First-principles data

Q: What does DFT (r2SCAN) give for Vac<sub>Si</sub><sup>0</sup> in benitoite (BaTiSi<sub>3</sub>O<sub>9</sub>) (at the Si-rich extreme)?
A: The formation energy is 12.19 eV.

Q: What does DFT (r2SCAN) give for Vac<sub>Sc</sub><sup>0</sup> in Sc<sub>3</sub>MgRu<sub>2</sub> (space group P4/mmm) (2g (0, 0, 0.29), scandium-rich growth) (remark: ends as Mg on Sc's site beside a vacancy of Mg)?
A: The formation energy is 1.97 eV.

Task: estimate the DFT (r2SCAN) result for a neutral In vacancy in chalcopyrite CuInS2 (space group I-42d) (In-rich) (remark: ends as Cu on In's site beside a vacancy of Cu).
Answer: formation energy 2.39 eV

Q: What does DFT (r2SCAN) give for Vac<sub>La</sub><sup>0</sup> in CaLaPtGe<sub>2</sub> (space group C2/m) (at the La-rich extreme) (remark: ends as Ca on La's site, 4.4 Å from a vacancy of Ca)?
A: The formation energy is 4.00 eV.

Q: What does r2SCAN+rVV10 give for Vac<sub>Ta</sub><sup>0</sup> in TlTaOBr<sub>2</sub>Cl<sub>2</sub> (space group C2) (at the Ta-rich extreme) (remark: ends as another defect, in which one Tl atom has moved into the empty site)?
A: The formation energy is 10.65 eV.

Q: What does DFT (r2SCAN) give for a neutral Nb vacancy in CrNb3S6 (space group P6322) (site 4f at 1/3 2/3 0.5, Nb-rich) (remark: ends as Cr on Nb's site, 4.5 Å from a vacancy of Cr)?
A: The formation energy is 3.80 eV.

Q: What does DFT (r2SCAN) give for a neutral Au vacancy in CuAu3 (space group Pm-3m) (Au-rich) (remark: ends as Cu on Au's site, 4.9 Å from a vacancy of Cu)?
A: The formation energy is 0.32 eV.

Q: What does DFT (r2SCAN) give for Vac<sub>Mn</sub><sup>0</sup> in TiNiSi-type MnCoSi (at the Mn-rich extreme) (remark: ends as Co on Mn's site beside a vacancy of Co)?
A: The formation energy is 2.17 eV.

Q: What does DFT (r2SCAN) give for Vac<sub>Nb</sub><sup>0</sup> in Nb<sub>2</sub>Rh<sub>4</sub>Zn<sub>3</sub> (space group C2/m) (at the Nb-rich extreme) (remark: ends as Zn on Nb's site beside a vacancy of Zn)?
A: The formation energy is 2.40 eV.

Task: estimate the DFT (r2SCAN) result for Vac<sub>Mn</sub><sup>0</sup> in Mn<sub>2</sub>FeAl<sub>3</sub> (space group P4/mmm) (at the Mn-rich extreme) (remark: ends as Fe on Mn's site beside a vacancy of Fe).
Answer: formation energy 1.03 eV

Task: estimate the r2SCAN+rVV10 result for the neutral point defect V_{Mg} in Ag2MgSiTe4 (space group #121) (at the Mg-rich extreme) (remark: ends as Ag on Mg's site, 4.4 Å from a vacancy of Ag).
Answer: formation energy 2.38 eV

Task: estimate the DFT (r2SCAN) result for Vac<sub>Ti</sub><sup>0</sup> in ordered Zr<sub>0.75</sub>Ti<sub>0.25</sub>N (space group R-3m) (at the Ti-rich extreme) (remark: ends as Zr on Ti's site beside a vacancy of Zr).
Answer: formation energy 2.34 eV

Q: What does DFT (r2SCAN) give for Vac<sub>Y</sub><sup>0</sup> in YScO<sub>3</sub> (space group P6<sub>3</sub>cm) (Wyckoff position 4b at (1/3, 2/3, 0.04), in the Y-rich limit) (remark: ends as another defect, in which one Sc atom has moved into the empty site)?
A: The formation energy is 13.28 eV.

Task: estimate the DFT (r2SCAN) result for Vac<sub>Ge</sub><sup>0</sup> in BaGe<sub>2</sub>O<sub>5</sub> (space group Cmce) (8f site at (0, -0.0, 0.36), Ge-rich conditions).
Answer: formation energy 7.98 eV

Q: What does r2SCAN+rVV10 give for Vac<sub>Ru</sub><sup>0</sup> in AgRuF<sub>7</sub> (space group P2<sub>1</sub>/c) (at the Ru-rich extreme) (remark: ends as Ag on Ru's site, 5.0 Å from a vacancy of Ag)?
A: The formation energy is 10.68 eV.

Task: estimate the r2SCAN+rVV10 result for a neutral Sr vacancy in SrSn2O3 (space group Pcca) (Sr-rich) (remark: ends as Sn on Sr's site beside a vacancy of Sn).
Answer: formation energy 4.75 eV

Q: What does DFT (r2SCAN) give for Vac<sub>Ti</sub><sup>0</sup> in Ti<sub>2</sub>AlC (space group R-3m) (at the Ti-rich extreme) (remark: ends as Al on Ti's site beside a vacancy of Al)?
A: The formation energy is 3.76 eV.

Q: What does DFT (r2SCAN) give for Vac<sub>Si</sub><sup>0</sup> in chalcopyrite ZnSiAs<sub>2</sub> (space group I-42d) (at the Si-rich extreme) (remark: ends as As on Si's site beside a vacancy of As)?
A: The formation energy is 2.73 eV.

Task: estimate the DFT (r2SCAN) result for Vac<sub>Ga</sub><sup>0</sup> in Ag<sub>2</sub>MgGaF<sub>7</sub> (space group Imma) (at the Ga-rich extreme) (remark: ends as Ag on Ga's site beside a vacancy of Ag).
Answer: formation energy 7.89 eV

Task: estimate the DFT (r2SCAN) result for a neutral Co vacancy in monoclinic NiCo2Se4 (space group C2/m) (Co-rich) (remark: ends as Ni on Co's site, 4.4 Å from a vacancy of Ni).
Answer: formation energy 0.16 eV

Task: estimate the DFT (r2SCAN) result for a neutral Sn vacancy in CaCuSn (space group Imm2) (site 4d at 0 0.1 0.71, Sn-rich) (remark: ends as Cu on Sn's site beside a vacancy of Cu).
Answer: formation energy 1.97 eV

Task: estimate the DFT (r2SCAN) result for Vac<sub>Mo</sub><sup>0</sup> in TaMoN (space group P4/nmm) (at the Mo-rich extreme) (remark: ends as Ta on Mo's site beside a vacancy of Ta).
Answer: formation energy 2.11 eV

Task: estimate the DFT (r2SCAN) result for Vac<sub>Ni</sub><sup>0</sup> in TaNiRuIr (space group Pmmm) (at the Ni-rich extreme) (remark: ends as Ru on Ni's site, 4.7 Å from a vacancy of Ru).
Answer: formation energy 2.17 eV

Task: estimate the DFT (r2SCAN) result for Vac<sub>Al</sub><sup>0</sup> in ZnAlAsSe (space group R3m) (at the Al-rich extreme).
Answer: formation energy 4.53 eV

Q: What does DFT (r2SCAN) give for Vac<sub>Rh</sub><sup>0</sup> in La<sub>2</sub>ZnRhO<sub>6</sub> (space group P2<sub>1</sub>/c) (at the Rh-rich extreme) (remark: ends as Zn on Rh's site beside a vacancy of Zn)?
A: The formation energy is 3.89 eV.

Task: estimate the DFT (r2SCAN) result for Vac<sub>Sr</sub><sup>0</sup> in Sr<sub>4</sub>CaMn<sub>2</sub>O<sub>6</sub>S<sub>2</sub> (space group P-4m2) (2g (0, 0.5, 0.2), strontium-rich growth) (remark: ends as Ca on Sr's site beside a vacancy of Ca).
Answer: formation energy 3.82 eV

Task: estimate the DFT (r2SCAN) result for a neutral Si vacancy in Mn5SiB2 (space group I4/mcm) (Si-rich) (remark: ends as B on Si's site beside a vacancy of B).
Answer: formation energy 2.55 eV

Q: What does DFT (r2SCAN) give for Vac<sub>Ho</sub><sup>0</sup> in HoTiGe (space group P4/nmm) (at the Ho-rich extreme) (remark: ends as Ti on Ho's site beside a vacancy of Ti)?
A: The formation energy is 3.44 eV.

Task: estimate the r2SCAN+rVV10 result for Vac<sub>Ga</sub><sup>0</sup> in CuBe<sub>2</sub>GaTe<sub>4</sub> (space group I-42m) (at the Ga-rich extreme) (remark: ends as Be on Ga's site beside a vacancy of Be).
Answer: formation energy 1.96 eV

Task: estimate the DFT (r2SCAN) result for Vac<sub>Lu</sub><sup>0</sup> in CaLu<sub>2</sub>O<sub>4</sub> (space group Pnma) (Lu-rich chemical potential, lattice site 4c, frac. coords. [0.08, 0.25, 0.39]) (remark: ends as Ca on Lu's site, 3.8 Å from a vacancy of Ca).
Answer: formation energy 11.76 eV

Q: What does r2SCAN+rVV10 give for a neutral Sb vacancy in LaAuSb (space group P63/mmc) (Sb-rich) (remark: ends as Au on Sb's site, 4.7 Å from a vacancy of Au)?
A: The formation energy is 2.05 eV.

Q: What does DFT (r2SCAN) give for Vac<sub>Sn</sub><sup>0</sup> in monoclinic Cu<sub>6</sub>Sn<sub>5</sub> (Wyckoff 4e, x = 0, y = 0.8, z = 0.25, tin-rich growth conditions) (remark: ends as Cu on Sn's site, 4.7 Å from a vacancy of Cu)?
A: The formation energy is 0.52 eV.